DFT results

crystal	space group	system	functional	remark	workfunction [eV]
ZnAu₂Ni	-	thin (110)-oriented layer, slab thickness of about 8 Å	rev-vdW-DF2	-	5.11
NaRhS2	P-3m1	(11-20) surface, 3.6 Å film	HSE12s	-	5.18
tetragonal Cd₂SeTe	P4/nmm	(100) facet, 6.2 Å slab	DFT-LDA	-	5.18
CuNi₂Sb	-	thin (110)-oriented layer, approximately 10 Å thick, with Au on the outermost Cu sites	DFT (PBEsol)	-	4.84
hexagonal Cu₂Hf	P6/mmm	(11-20) facet, 8.4 Å slab	DFT (r2SCAN)	-	4.26
W₂S₃Te	-	vanadium-for-tungsten substitution (next to 5 S and 1 Te) in a sheet, substituted fraction x = 1/12	DFT (PBEsol)	doubtful	5.76
trigonal Cu₇Ni₂	P-31m	(10-10) facet, 15.0 Å slab	DFT (r2SCAN)	-	4.36
cubic NiCoAs	F-43m	(110) facet, 3.8 Å slab	WC	-	4.63
trigonal CoTeS	P3m1	free-standing 2D crystal, 2 monolayers	hybrid DFT (HSE06)	doubtful	4.86
hexagonal GaPd₂La	P6₃/mmc	(10-10) facet, 11.4 Å slab	DFT-LDA	-	3.73
monoclinic NbTa₂Sc₃C₆	C2/m	(010) facet, 9.5 Å slab	r2SCAN+SOC	-	3.53
monoclinic Cu₂Co	P2/m	(001) facet, 12.3 Å slab	hybrid DFT (HSE06)	-	4.83
rhombohedral niobium disulphide	R3m	free-standing 2D crystal, 1 monolayer	HSE06+D3(BJ)	-	5.40
trigonal Cu₂AgSrSb₂	P-3m1	(10-10) facet, 15.2 Å slab	r2SCAN+SOC	-	4.44
Sc3Ga4Ge2	P-62m	(10-10) surface, 17.8 Å film	hybrid DFT (HSE06)	-	3.55
orthorhombic InAuLa	Pnma	(110) facet, 8.1 Å slab	BEEF-vdW	-	3.49
V5Cr4	I4/mmm	(110) surface, 6.1 Å film	HSEsol	-	5.04
InSn	P-6m2	(11-20) surface, 4.9 Å film	DFT-LDA	doubtful: the cells may differ in a second way, such as a distortion that only some of them made, so their differences needn't come from the stated change	4.04
AgInSn3	C2/m	(110) surface, 12.7 Å film	OFR2	-	4.11
orthorhombic PdTiP	Pnma	(001) facet, 7.3 Å slab	HSE12s	-	3.69
rhombohedral samarium oxyfluoride	-	(0001) facet, 6.4 Å slab	DFT (PBEsol)	-	4.93
cubic BiPdAs	P2₁3	(001) facet, 12.7 Å slab	rVV10	-	4.55
cubic AlCuCoIr	F-43m	(110) facet, 4.1 Å slab	optPBE-vdW	-	4.80
rhombohedral GaCu₂RhSc₄	R-3m	(10-10) facet, 4.0 Å slab	DFT (r2SCAN)	-	3.23